First-principles data

TaVRu2(110) surface (P4/mmm), 8.3 Å film
functional: GGA-PBEsol
near-Fermi-level density of states (DOS, window half-width ≈ 0.2 eV): 1.097 states/eV per atom

WMo(100) surface (Cmmm), 9.4 Å film
functional: GGA-PBE
near-Fermi-level density of states (DOS, window half-width ≈ 0.2 eV): 1.001 states/eV per atom

LaIrSi3 (I4mm)
functional: r²SCAN
near-Fermi-level density of states (DOS, window half-width ≈ 0.2 eV): 0.300 states/eV per atom

MnCrGe2 (Fm-3m)
functional: LDA
near-Fermi-level density of states (DOS, window half-width ≈ 0.2 eV): 0.778 states/eV per atom
mean Fermi velocity ⟨v_F⟩: 3.086 10⁵ m/s
spin polarisation near the Fermi level: -26.40 %
maximum local spin moment: 1.426 μ_B

CoCuAl(110) surface (F-43m), 3.9 Å film
functional: GGA-PBEsol
near-Fermi-level density of states (DOS, window half-width ≈ 0.2 eV): 0.950 states/eV per atom
spin polarisation near the Fermi level: -51.81 %
maximum local spin moment: 0.712 μ_B

TaNbC2 (P4/mmm), (110) surface, 8.9 Å film
functional: GGA-PBE
remark: doubtful
near-Fermi-level density of states (DOS, window half-width ≈ 0.2 eV): 0.417 states/eV per atom

hcp Cd (P63/mmc), (10-10) surface, 15.2 Å film
functional: r2SCAN+rVV10
remark: doubtful
near-Fermi-level density of states (DOS, window half-width ≈ 0.2 eV): 0.325 states/eV per atom

VCrAs2 (Pmc21)
functional: GGA-PBEsol
near-Fermi-level density of states (DOS, window half-width ≈ 0.2 eV): 0.794 states/eV per atom

TaCu (R-3m)
functional: LDA
near-Fermi-level density of states (DOS, window half-width ≈ 0.2 eV): 0.785 states/eV per atom
mean Fermi velocity ⟨v_F⟩: 5.167 10⁵ m/s

TiSi(010) surface (Cmmm), 18.8 Å film
functional: WC
near-Fermi-level density of states (DOS, window half-width ≈ 0.2 eV): 0.671 states/eV per atom

Ni2InSb (Pmn21)
functional: GGA-PBE
near-Fermi-level density of states (DOS, window half-width ≈ 0.2 eV): 0.385 states/eV per atom

WMoGe2Si2 (C2/m)
functional: rev-vdW-DF2
near-Fermi-level density of states (DOS, window half-width ≈ 0.2 eV): 0.159 states/eV per atom